Nb2Ga3Al5Si2 (P321)
functional: DFT-PBEsol
formation energy from the elements: -0.23 eV/atom